First-principles data

Within r²SCAN+rVV10, MgZnO₂ (P4/mmm, no. 123) is found to have a density of 5.35 g/cm³ and a cohesive energy of 4.61 eV/atom.
BaBr₂ (Pbca, no. 61) was studied in r²SCAN, where its density equals 4.21 g/cm³, its energy above competing phases equals 29 meV/atom and its cohesive energy equals 4.08 eV/atom. In the lab, BaBr2 (Pnma) shows a density of 4.78 g/cm³ (printed as specific gravity) and a cohesive energy of 4.04 eV per atom (heats of formation).
rutile-type PdF₂ (P4₂/mnm, no. 136) was studied in r²SCAN, where its density equals 5.69 g/cm³, its energy above competing phases equals -92 meV/atom and its cohesive energy equals 3.36 eV/atom. In the lab, PdF2 (P42/mnm) shows a density of 5.76 g/cm³ (tetragonal, 298 K). In the lab, PdF2 (phase not stated) shows a cohesive energy of 3.46 eV per atom (heats of formation).
TlCuHfSe₃ (Cmcm, no. 63) was studied in r²SCAN+rVV10, where its density equals 8.15 g/cm³, its energy above competing phases equals -16 meV/atom and its cohesive energy equals 4.54 eV/atom.
Li2BeSiO4 (I-4) was studied in r²SCAN, where its density equals 2.72 g/cm³ and its cohesive energy equals 5.69 eV/atom. In experiments on Li2BeSiO4 (liberite, Pc), the density is 2.688 g/cm³.
Within r²SCAN, wurtzite-derived Mg₂PN₃ is found to have a density of 3.10 g/cm³ and an energy above competing phases of -240 meV/atom.
ThNH (R-3m, no. 166) was studied in r²SCAN+rVV10, where its density equals 9.06 g/cm³ and its cohesive energy equals 5.99 eV/atom.
SrZn₂Si₂O₇ (Cmcm, no. 63) was studied in r²SCAN, where its density equals 4.00 g/cm³, its energy above competing phases equals 9 meV/atom and its cohesive energy equals 5.51 eV/atom.